Relaxed structures from a DFT study of Ru substituting for Si at the coincidence interface of C54 TiSi2(001) with Ti-terminated TiN(111)

They can include metastable forms and reference structures, such as a clean host or a free molecule. Learned potentials proposed many of the starting structures, and made any amorphous part.

A slab (N57RuSi83Ti118, net moment 9.8 μB), relaxed in r2SCAN with the first 59 atoms held:
259
Lattice="11.873 4.1324 0 2.3153 12.3972 0 0 0 33.44" pbc="T T F"
N 5.993 2.881 12.629
N 10.833 10.036 12.637
N 9.554 12.662 12.638
N 11.152 15.067 12.637
N 1.489 0.721 12.671
N 3.136 3.07 12.661
N 10.489 5.062 12.72
N 7.623 5.269 12.656
N 4.684 5.479 12.679
N 1.853 5.725 12.714
N 12.097 7.457 12.729
N 9.222 7.666 12.7
N 6.315 7.886 12.724
N 3.45 8.088 12.681
N 7.937 10.29 12.687
N 5.061 10.464 12.736
N 2.166 10.709 12.698
N 12.441 12.46 12.67
N 6.671 12.865 12.661
Ti 6.109 4.567 13.722
Ti 10.93 11.698 13.731
Ti 4.564 2.109 13.843
Ti 7.717 6.919 13.849
Ti 9.324 9.356 13.83
Ti 5.141 12.143 13.834
Ti 1.655 2.391 13.873
Ti 8.968 4.285 13.901
Ti 3.227 4.673 13.916
Ti 4.81 7.104 13.888
Ti 1.941 7.447 13.91
Ti 12.232 9.164 13.885
Ti 3.497 9.743 13.884
Ti 8.077 11.992 13.892
Ti 2.341 12.381 13.874
Ti 12.467 14.15 13.855
Ti 9.672 14.332 13.866
Ti 10.572 6.721 13.986
Ti 6.492 9.552 13.988
Si 6.182 6.657 16.047
Si 10.833 9.557 16.049
Si 13.532 13.508 16.039
Si 8.488 13.602 16.032
Si 1.203 1.204 16.094
Si 3.486 2.709 16.054
Si 8.522 5.519 16.061
Si 8.543 10.79 16.062
Si 3.856 11.013 16.078
Si 10.798 15.091 16.07
Ti 6.071 3.892 16.218
Si 3.765 5.577 16.19
Si 1.316 6.602 16.196
Ti 10.915 12.4 16.217
Ti 1.279 3.96 16.28
Ti 10.782 3.991 16.3
Ti 3.899 8.213 16.301
Ti 8.494 8.15 16.286
Ti 6.212 12.269 16.264
Si 6.184 9.599 16.443
Si 10.831 6.714 16.457
Ti 4.488 2.155 6.504
Ti 1.608 2.373 6.511
Ti 8.99 4.333 6.507
Ti 6.106 4.551 6.503
Ti 3.222 4.767 6.507
Ti 10.603 6.722 6.513
Ti 7.722 6.941 6.51
Ti 4.84 7.161 6.512
Ti 1.958 7.377 6.51
Ti 12.215 9.114 6.511
Ti 9.335 9.328 6.511
Ti 6.455 9.549 6.514
Ti 3.575 9.77 6.515
Ti 10.95 11.723 6.502
Ti 8.069 11.939 6.505
Ti 5.189 12.158 6.512
Ti 2.312 12.38 6.511
Ti 12.569 14.12 6.505
Ti 9.687 14.336 6.499
N 2.988 1.429 7.669
N 7.487 3.607 7.662
N 4.602 3.824 7.662
N 1.723 4.041 7.671
N 11.983 5.781 7.675
N 9.105 5.998 7.674
N 6.219 6.217 7.67
N 3.337 6.436 7.67
N 10.717 8.387 7.674
N 7.835 8.604 7.674
N 4.955 8.823 7.676
N 2.077 9.044 7.672
N 12.332 10.782 7.669
N 9.449 10.995 7.667
N 6.569 11.213 7.671
N 3.691 11.435 7.677
N 11.066 13.393 7.661
N 8.183 13.608 7.662
N 12.685 15.787 7.67
Ti 1.488 0.704 8.904
Ti 5.984 2.88 8.884
Ti 3.102 3.097 8.897
Ti 10.485 5.057 8.91
Ti 7.602 5.276 8.893
Ti 4.717 5.49 8.892
Ti 1.841 5.707 8.904
Ti 12.099 7.447 8.909
Ti 9.216 7.665 8.908
Ti 6.334 7.882 8.91
Ti 3.455 8.1 8.91
Ti 10.832 10.054 8.895
Ti 7.947 10.27 8.903
Ti 5.069 10.488 8.909
Ti 2.19 10.711 8.903
Ti 12.447 12.45 8.89
Ti 9.565 12.665 8.885
Ti 6.682 12.879 8.895
Ti 11.184 15.062 8.893
N 4.486 2.15 10.164
N 1.604 2.374 10.187
N 8.989 4.336 10.173
N 6.1 4.553 10.16
N 3.214 4.766 10.177
N 10.604 6.72 10.19
N 7.723 6.94 10.186
N 4.831 7.161 10.185
N 1.955 7.378 10.178
N 12.216 9.111 10.184
N 9.33 9.321 10.183
N 6.448 9.542 10.194
N 3.571 9.766 10.191
N 10.947 11.72 10.165
N 8.058 11.936 10.171
N 5.184 12.153 10.183
N 12.565 14.125 10.172
N 9.678 14.332 10.156
N 14.18 16.515 10.19
Ti 7.493 3.609 11.425
Ti 4.593 3.827 11.432
Ti 6.208 6.224 11.443
Ti 12.336 10.777 11.444
Ti 9.438 10.984 11.431
Ti 11.062 13.397 11.428
Ti 8.186 13.605 11.437
Ti 2.983 1.428 11.451
Ti 1.724 4.044 11.482
Ti 11.985 5.787 11.489
Ti 9.107 5.997 11.475
Ti 3.337 6.426 11.472
Ti 10.722 8.378 11.472
Ti 7.82 8.6 11.484
Ti 4.952 8.828 11.498
Ti 2.057 9.044 11.457
Ti 6.563 11.204 11.478
Ti 3.681 11.436 11.461
Ti 12.684 15.79 11.473
Ti 4.929 1.941 18.236
Ti 12.068 14.34 18.236
Si 7.367 3.342 18.292
Si 2.593 3.36 18.34
Si 4.871 4.688 18.312
Ti 7.313 6.074 18.318
Si 2.537 8.792 18.34
Ti 9.691 10.207 18.313
Si 2.577 11.587 18.325
Si 12.119 11.598 18.31
Si 9.62 12.944 18.291
Si 4.856 12.962 18.302
Si 9.64 4.721 18.382
Ti 2.558 6.073 18.39
Ti 12.092 6.054 18.425
Si 4.995 7.455 18.406
Si 9.686 7.471 18.43
Si 7.312 8.811 18.421
Si 12.009 8.815 18.396
Ti 4.899 10.227 18.406
Si 7.353 11.556 18.359
Si 4.989 3.319 20.441
Si 7.244 12.958 20.438
Si 12.007 12.962 20.436
Ti 9.649 14.339 20.445
Si 12.063 15.714 20.448
Si 0.165 0.517 20.51
Ti 2.569 1.945 20.477
Si 2.522 4.684 20.51
Si 7.268 4.663 20.464
Ti 4.928 6.053 20.506
Ti 9.686 6.065 20.528
Si 7.336 7.445 20.509
Si 2.59 7.47 20.502
Si 12.096 7.476 20.514
Si 4.903 8.809 20.505
Si 9.655 8.838 20.513
Ti 2.551 10.203 20.483
Ti 7.313 10.213 20.515
Ti 12.065 10.226 20.499
Si 4.954 11.63 20.494
Si 9.728 11.618 20.458
Si 1.361 2.62 22.642
Si 6.115 2.616 22.597
Ti 3.769 4.01 22.607
Ti 8.523 4.013 22.59
Si 6.174 5.383 22.609
Si 10.941 5.391 22.621
Si 3.696 6.761 22.63
Si 8.468 6.761 22.635
Ti 6.112 8.135 22.625
Ti 10.874 8.132 22.625
Si 3.757 9.515 22.623
Si 8.52 9.523 22.649
Si 6.064 10.885 22.596
Si 10.817 10.871 22.601
Ti 3.73 12.277 22.624
Ti 8.473 12.275 22.587
Ti 13.212 12.274 22.614
Si 6.131 13.667 22.575
Si 10.886 13.663 22.562
Si 13.188 15.029 22.6
Si 1.408 5.404 22.652
Si 3.774 2.606 24.72
Si 3.75 5.392 24.749
Si 8.537 5.395 24.734
Si 6.103 6.741 24.737
Si 10.834 9.497 24.736
Si 6.12 9.551 24.736
Si 3.721 10.88 24.742
Si 8.421 10.907 24.745
Ti 6.112 12.28 24.714
Si 13.289 13.694 24.728
Si 10.818 15.009 24.698
Si 1.449 1.244 24.765
Ti 1.365 4 24.835
Ti 6.13 4.003 24.784
Ti 10.914 4.024 24.781
Si 10.863 6.724 24.75
Si 1.288 6.832 24.825
Ti 3.737 8.145 24.808
Ti 8.486 8.121 24.821
Ti 10.853 12.278 24.756
Si 8.539 13.639 24.757
Ti 5.02 1.935 26.842
Si 7.467 3.249 26.816
Ti 2.506 6.087 26.846
Si 7.142 8.898 26.847
Ti 12.044 14.392 26.844
Si 2.746 3.189 26.852
Si 4.79 4.739 26.878
Si 9.579 4.778 26.852
Ti 12.13 6.044 26.859
Ti 7.321 6.074 26.857
Si 5.054 7.356 26.854
Si 9.971 7.488 26.875
Si 2.214 8.694 26.874
Si 11.968 9.211 26.875
Ti 4.882 10.164 26.879
Ti 9.606 10.217 26.859
Si 2.656 11.524 26.852
Si 7.289 11.631 26.877
Si 4.937 12.882 26.903
Ru 11.854 11.702 26.963
Si 9.68 12.968 26.994

A slab (N57RuSi83Ti118, net moment 9.9 μB), relaxed in r2SCAN with the first 59 atoms held:
259
Lattice="11.873 4.1324 0 2.3153 12.3972 0 0 0 33.44" pbc="T T F"
N 5.993 2.881 12.629
N 10.833 10.036 12.637
N 9.554 12.662 12.638
N 11.152 15.067 12.637
N 1.489 0.721 12.671
N 3.136 3.07 12.661
N 10.489 5.062 12.72
N 7.623 5.269 12.656
N 4.684 5.479 12.679
N 1.853 5.725 12.714
N 12.097 7.457 12.729
N 9.222 7.666 12.7
N 6.315 7.886 12.724
N 3.45 8.088 12.681
N 7.937 10.29 12.687
N 5.061 10.464 12.736
N 2.166 10.709 12.698
N 12.441 12.46 12.67
N 6.671 12.865 12.661
Ti 6.109 4.567 13.722
Ti 10.93 11.698 13.731
Ti 4.564 2.109 13.843
Ti 7.717 6.919 13.849
Ti 9.324 9.356 13.83
Ti 5.141 12.143 13.834
Ti 1.655 2.391 13.873
Ti 8.968 4.285 13.901
Ti 3.227 4.673 13.916
Ti 4.81 7.104 13.888
Ti 1.941 7.447 13.91
Ti 12.232 9.164 13.885
Ti 3.497 9.743 13.884
Ti 8.077 11.992 13.892
Ti 2.341 12.381 13.874
Ti 12.467 14.15 13.855
Ti 9.672 14.332 13.866
Ti 10.572 6.721 13.986
Ti 6.492 9.552 13.988
Si 6.182 6.657 16.047
Si 10.833 9.557 16.049
Si 13.532 13.508 16.039
Si 8.488 13.602 16.032
Si 1.203 1.204 16.094
Si 3.486 2.709 16.054
Si 8.522 5.519 16.061
Si 8.543 10.79 16.062
Si 3.856 11.013 16.078
Si 10.798 15.091 16.07
Ti 6.071 3.892 16.218
Si 3.765 5.577 16.19
Si 1.316 6.602 16.196
Ti 10.915 12.4 16.217
Ti 1.279 3.96 16.28
Ti 10.782 3.991 16.3
Ti 3.899 8.213 16.301
Ti 8.494 8.15 16.286
Ti 6.212 12.269 16.264
Si 6.184 9.599 16.443
Si 10.831 6.714 16.457
Ti 4.488 2.155 6.504
Ti 1.608 2.373 6.51
Ti 8.99 4.333 6.507
Ti 6.106 4.551 6.503
Ti 3.222 4.767 6.507
Ti 10.603 6.722 6.513
Ti 7.722 6.941 6.51
Ti 4.84 7.161 6.512
Ti 1.958 7.377 6.51
Ti 12.215 9.114 6.511
Ti 9.335 9.328 6.511
Ti 6.455 9.549 6.514
Ti 3.575 9.77 6.515
Ti 10.95 11.723 6.502
Ti 8.069 11.939 6.505
Ti 5.189 12.158 6.512
Ti 2.312 12.38 6.511
Ti 12.569 14.12 6.505
Ti 9.687 14.336 6.499
N 2.988 1.429 7.669
N 7.487 3.607 7.662
N 4.602 3.824 7.663
N 1.723 4.041 7.671
N 11.983 5.781 7.675
N 9.105 5.998 7.674
N 6.219 6.217 7.67
N 3.337 6.436 7.67
N 10.717 8.386 7.674
N 7.835 8.604 7.674
N 4.955 8.823 7.676
N 2.077 9.044 7.672
N 12.332 10.782 7.669
N 9.449 10.995 7.666
N 6.569 11.213 7.671
N 3.691 11.435 7.677
N 11.066 13.393 7.661
N 8.183 13.608 7.662
N 12.685 15.787 7.67
Ti 1.488 0.704 8.904
Ti 5.984 2.88 8.884
Ti 3.102 3.097 8.897
Ti 10.485 5.057 8.91
Ti 7.602 5.276 8.893
Ti 4.717 5.491 8.892
Ti 1.841 5.707 8.904
Ti 12.099 7.447 8.909
Ti 9.216 7.665 8.908
Ti 6.334 7.882 8.911
Ti 3.455 8.1 8.91
Ti 10.832 10.054 8.895
Ti 7.947 10.27 8.903
Ti 5.069 10.488 8.909
Ti 2.19 10.711 8.903
Ti 12.447 12.45 8.89
Ti 9.564 12.664 8.885
Ti 6.682 12.879 8.895
Ti 11.183 15.062 8.893
N 4.486 2.15 10.164
N 1.604 2.374 10.188
N 8.989 4.336 10.173
N 6.1 4.553 10.16
N 3.214 4.766 10.177
N 10.604 6.72 10.19
N 7.723 6.94 10.186
N 4.831 7.16 10.185
N 1.955 7.378 10.178
N 12.216 9.111 10.184
N 9.33 9.321 10.183
N 6.448 9.542 10.194
N 3.571 9.765 10.191
N 10.947 11.72 10.165
N 8.058 11.936 10.171
N 5.184 12.152 10.183
N 12.565 14.125 10.172
N 9.678 14.332 10.156
N 14.18 16.515 10.19
Ti 7.493 3.609 11.426
Ti 4.593 3.827 11.432
Ti 6.208 6.224 11.443
Ti 12.336 10.777 11.444
Ti 9.438 10.984 11.431
Ti 11.062 13.397 11.428
Ti 8.186 13.605 11.437
Ti 2.983 1.427 11.451
Ti 1.724 4.044 11.482
Ti 11.985 5.788 11.489
Ti 9.107 5.997 11.475
Ti 3.337 6.426 11.472
Ti 10.722 8.378 11.472
Ti 7.82 8.6 11.484
Ti 4.952 8.828 11.498
Ti 2.057 9.044 11.457
Ti 6.563 11.204 11.478
Ti 3.681 11.436 11.461
Ti 12.684 15.79 11.474
Ti 4.929 1.937 18.229
Ti 12.067 14.343 18.248
Si 7.367 3.339 18.295
Si 2.591 3.357 18.334
Si 4.876 4.687 18.299
Ti 7.312 6.075 18.322
Si 2.54 8.805 18.342
Ti 9.696 10.209 18.314
Si 2.579 11.589 18.329
Si 12.123 11.609 18.316
Si 9.619 12.943 18.294
Si 4.852 12.961 18.298
Si 9.64 4.719 18.394
Ti 2.562 6.08 18.388
Ti 12.09 6.055 18.422
Si 4.997 7.466 18.396
Si 9.688 7.471 18.434
Si 7.315 8.817 18.429
Si 12.012 8.821 18.39
Ti 4.901 10.232 18.402
Si 7.359 11.556 18.364
Si 4.994 3.318 20.419
Si 7.248 12.963 20.44
Si 0.159 0.526 20.507
Ti 2.575 1.939 20.469
Si 2.527 4.678 20.484
Si 7.28 4.659 20.465
Ti 4.934 6.054 20.472
Ti 9.687 6.069 20.541
Si 7.343 7.447 20.514
Si 2.585 7.481 20.501
Si 12.088 7.484 20.498
Si 4.9 8.814 20.498
Si 9.656 8.837 20.516
Ti 2.544 10.217 20.498
Ti 7.318 10.218 20.536
Ti 12.062 10.231 20.495
Si 4.96 11.628 20.497
Si 9.741 11.617 20.465
Si 12.005 12.964 20.47
Ti 9.664 14.334 20.451
Si 12.068 15.717 20.474
Si 1.351 2.612 22.57
Si 6.11 2.607 22.56
Ti 3.77 4.002 22.587
Ti 8.506 3.991 22.617
Si 1.426 5.418 22.607
Si 6.165 5.409 22.578
Si 3.724 6.752 22.594
Ti 6.118 8.158 22.622
Ti 10.887 8.157 22.629
Si 3.766 9.543 22.61
Si 6.064 10.911 22.628
Si 10.83 10.899 22.628
Ti 3.715 12.277 22.611
Ti 8.48 12.266 22.576
Ti 13.246 12.271 22.644
Si 6.131 13.654 22.598
Si 10.89 13.673 22.634
Si 10.903 5.357 22.65
Si 8.482 6.772 22.672
Si 8.542 9.511 22.666
Si 13.168 15.019 22.662
Si 1.379 1.265 24.706
Si 3.701 2.652 24.742
Ti 1.375 3.988 24.706
Ti 6.131 3.973 24.693
Si 3.835 5.378 24.712
Si 8.36 5.387 24.717
Si 10.849 6.743 24.705
Si 6.066 6.761 24.696
Ti 3.785 8.161 24.724
Si 3.687 10.91 24.742
Si 8.524 10.894 24.734
Si 8.476 13.656 24.686
Si 1.452 6.719 24.838
Si 10.942 9.515 24.77
Si 6.183 9.562 24.756
Ti 6.092 12.291 24.8
Ti 10.929 12.299 24.817
Si 13.32 13.662 24.787
Si 10.785 15.055 24.844
Ti 10.833 4.038 24.868
Ti 8.506 8.126 24.882
Ti 4.84 1.812 26.788
Si 9.511 5.705 26.752
Ti 12.09 6.162 26.806
Ru 12.456 9.024 26.846
Ti 9.921 10.442 26.847
Si 4.681 13.11 26.833
Si 9.47 13.143 26.836
Si 2.599 3.394 26.927
Si 4.935 4.364 26.916
Ti 6.965 6.024 26.867
Ti 2.943 6.159 26.936
Si 10.314 7.992 26.924
Si 2.643 8.861 26.92
Si 7.142 8.906 26.895
Ti 4.996 10.414 26.853
Si 2.638 11.526 26.868
Si 7.54 11.502 26.855
Ti 12.001 14.139 26.869
Si 7.296 3.315 26.966
Si 4.85 7.877 27.14
Si 12.439 11.497 27.065

A slab (N57RuSi83Ti118, net moment 9.8 μB), relaxed in r2SCAN with the first 59 atoms held:
259
Lattice="11.873 4.1324 0 2.3153 12.3972 0 0 0 33.44" pbc="T T F"
N 5.993 2.881 12.629
N 10.833 10.036 12.637
N 9.554 12.662 12.638
N 11.152 15.067 12.637
N 1.489 0.721 12.671
N 3.136 3.07 12.661
N 10.489 5.062 12.72
N 7.623 5.269 12.656
N 4.684 5.479 12.679
N 1.853 5.725 12.714
N 12.097 7.457 12.729
N 9.222 7.666 12.7
N 6.315 7.886 12.724
N 3.45 8.088 12.681
N 7.937 10.29 12.687
N 5.061 10.464 12.736
N 2.166 10.709 12.698
N 12.441 12.46 12.67
N 6.671 12.865 12.661
Ti 6.109 4.567 13.722
Ti 10.93 11.698 13.731
Ti 4.564 2.109 13.843
Ti 7.717 6.919 13.849
Ti 9.324 9.356 13.83
Ti 5.141 12.143 13.834
Ti 1.655 2.391 13.873
Ti 8.968 4.285 13.901
Ti 3.227 4.673 13.916
Ti 4.81 7.104 13.888
Ti 1.941 7.447 13.91
Ti 12.232 9.164 13.885
Ti 3.497 9.743 13.884
Ti 8.077 11.992 13.892
Ti 2.341 12.381 13.874
Ti 12.467 14.15 13.855
Ti 9.672 14.332 13.866
Ti 10.572 6.721 13.986
Ti 6.492 9.552 13.988
Si 6.182 6.657 16.047
Si 10.833 9.557 16.049
Si 13.532 13.508 16.039
Si 8.488 13.602 16.032
Si 1.203 1.204 16.094
Si 3.486 2.709 16.054
Si 8.522 5.519 16.061
Si 8.543 10.79 16.062
Si 3.856 11.013 16.078
Si 10.798 15.091 16.07
Ti 6.071 3.892 16.218
Si 3.765 5.577 16.19
Si 1.316 6.602 16.196
Ti 10.915 12.4 16.217
Ti 1.279 3.96 16.28
Ti 10.782 3.991 16.3
Ti 3.899 8.213 16.301
Ti 8.494 8.15 16.286
Ti 6.212 12.269 16.264
Si 6.184 9.599 16.443
Si 10.831 6.714 16.457
Ti 4.488 2.155 6.504
Ti 1.608 2.373 6.51
Ti 8.99 4.333 6.507
Ti 6.106 4.551 6.503
Ti 3.222 4.767 6.507
Ti 10.603 6.722 6.513
Ti 7.722 6.941 6.51
Ti 4.84 7.161 6.512
Ti 1.958 7.377 6.51
Ti 12.215 9.114 6.511
Ti 9.335 9.328 6.511
Ti 6.455 9.549 6.514
Ti 3.575 9.77 6.515
Ti 10.95 11.723 6.502
Ti 8.069 11.939 6.505
Ti 5.189 12.158 6.512
Ti 2.312 12.38 6.511
Ti 12.569 14.12 6.505
Ti 9.687 14.336 6.499
N 2.988 1.429 7.669
N 7.487 3.607 7.662
N 4.602 3.824 7.663
N 1.723 4.041 7.671
N 11.983 5.781 7.675
N 9.105 5.998 7.674
N 6.219 6.217 7.67
N 3.337 6.436 7.67
N 10.717 8.386 7.674
N 7.835 8.604 7.674
N 4.955 8.823 7.676
N 2.077 9.044 7.673
N 12.332 10.782 7.669
N 9.449 10.995 7.667
N 6.569 11.213 7.671
N 3.691 11.435 7.677
N 11.066 13.393 7.661
N 8.183 13.608 7.662
N 12.685 15.787 7.67
Ti 1.488 0.704 8.904
Ti 5.984 2.88 8.884
Ti 3.102 3.097 8.897
Ti 10.485 5.057 8.91
Ti 7.602 5.276 8.893
Ti 4.717 5.49 8.892
Ti 1.841 5.707 8.904
Ti 12.099 7.447 8.909
Ti 9.216 7.665 8.908
Ti 6.334 7.882 8.91
Ti 3.455 8.1 8.91
Ti 10.832 10.054 8.895
Ti 7.947 10.27 8.903
Ti 5.069 10.488 8.909
Ti 2.19 10.711 8.903
Ti 12.447 12.45 8.89
Ti 9.564 12.664 8.885
Ti 6.682 12.879 8.895
Ti 11.183 15.062 8.893
N 4.486 2.15 10.164
N 1.604 2.374 10.188
N 8.989 4.336 10.173
N 6.1 4.553 10.16
N 3.214 4.766 10.177
N 10.604 6.72 10.19
N 7.723 6.94 10.186
N 4.831 7.161 10.185
N 1.955 7.378 10.178
N 12.216 9.111 10.184
N 9.331 9.321 10.183
N 6.448 9.542 10.195
N 3.571 9.765 10.191
N 10.947 11.72 10.165
N 8.058 11.936 10.171
N 5.184 12.152 10.183
N 12.565 14.125 10.173
N 9.678 14.332 10.156
N 14.18 16.515 10.19
Ti 7.493 3.609 11.426
Ti 4.593 3.827 11.432
Ti 6.208 6.224 11.443
Ti 12.336 10.777 11.444
Ti 9.438 10.984 11.431
Ti 11.062 13.397 11.429
Ti 8.186 13.605 11.437
Ti 2.983 1.427 11.451
Ti 1.724 4.044 11.482
Ti 11.985 5.788 11.489
Ti 9.107 5.997 11.475
Ti 3.337 6.426 11.472
Ti 10.722 8.378 11.472
Ti 7.82 8.6 11.484
Ti 4.952 8.829 11.498
Ti 2.057 9.044 11.457
Ti 6.563 11.204 11.478
Ti 3.681 11.435 11.461
Ti 12.684 15.79 11.474
Ti 4.929 1.939 18.238
Ti 12.069 14.342 18.236
Si 7.367 3.34 18.295
Si 2.59 3.35 18.338
Si 4.873 4.686 18.31
Ti 7.312 6.074 18.317
Si 2.539 8.795 18.338
Ti 9.693 10.211 18.315
Si 2.578 11.586 18.325
Si 12.12 11.602 18.308
Si 9.617 12.949 18.293
Si 4.854 12.961 18.306
Si 9.639 4.723 18.381
Ti 2.559 6.072 18.387
Ti 12.089 6.053 18.423
Si 4.996 7.458 18.403
Si 9.685 7.472 18.428
Si 7.315 8.815 18.423
Si 12.01 8.813 18.394
Ti 4.902 10.229 18.409
Si 7.357 11.565 18.367
Si 4.992 3.321 20.442
Si 11.997 12.966 20.439
Si 0.165 0.518 20.51
Ti 2.577 1.94 20.486
Si 2.537 4.677 20.492
Si 7.272 4.665 20.463
Ti 4.937 6.054 20.497
Ti 9.692 6.066 20.526
Si 7.338 7.444 20.503
Si 2.589 7.465 20.494
Si 12.096 7.474 20.507
Si 4.905 8.808 20.504
Si 9.656 8.84 20.507
Ti 2.548 10.201 20.483
Ti 7.307 10.218 20.523
Ti 12.056 10.23 20.491
Si 4.963 11.631 20.505
Si 9.722 11.622 20.467
Si 7.234 12.965 20.459
Ti 9.648 14.341 20.455
Si 12.062 15.717 20.451
Si 1.36 2.608 22.615
Si 6.099 2.625 22.599
Ti 3.758 4 22.613
Ti 8.517 4.007 22.595
Si 1.416 5.396 22.59
Si 6.17 5.385 22.61
Si 10.932 5.387 22.63
Si 3.719 6.769 22.615
Si 8.473 6.764 22.624
Ti 6.126 8.145 22.619
Ti 10.882 8.146 22.621
Si 3.769 9.523 22.616
Si 8.528 9.527 22.627
Si 6.063 10.895 22.636
Si 10.819 10.883 22.618
Ti 3.719 12.262 22.623
Ti 8.471 12.279 22.6
Ti 13.226 12.284 22.595
Si 6.128 13.673 22.637
Si 10.877 13.654 22.587
Si 13.18 15.023 22.596
Si 1.369 1.228 24.735
Si 3.814 5.425 24.731
Si 8.532 5.402 24.732
Si 6.129 6.749 24.731
Si 10.845 6.749 24.74
Si 1.349 6.754 24.71
Si 6.143 9.524 24.748
Si 3.693 10.864 24.743
Si 8.484 10.884 24.735
Si 8.472 13.665 24.735
Si 13.243 13.669 24.721
Si 10.811 15.013 24.714
Si 3.696 2.694 24.82
Ti 1.39 4.016 24.769
Ti 6.138 4.018 24.79
Ti 10.884 3.985 24.786
Ti 8.513 8.146 24.784
Ti 3.75 8.159 24.793
Si 10.94 9.504 24.784
Ti 6.083 12.266 24.824
Ti 10.846 12.274 24.785
Ti 4.917 1.958 26.844
Si 7.445 3.251 26.835
Si 9.576 4.742 26.842
Ti 2.568 6.119 26.847
Si 5.055 7.325 26.844
Si 2.391 8.917 26.844
Ti 4.929 10.191 26.849
Ti 9.722 10.192 26.843
Si 12.168 11.514 26.83
Ti 12.021 14.345 26.848
Si 2.517 0.919 26.864
Si 4.636 4.565 26.879
Ti 7.315 6.049 26.862
Ti 12.042 6.07 26.871
Si 9.816 7.461 26.858
Si 7.187 8.822 26.878
Si 7.455 11.478 26.866
Si 2.752 11.622 26.864
Si 9.512 13.017 26.867
Ru 2.403 3.427 26.965
Si 12.085 8.815 27.018
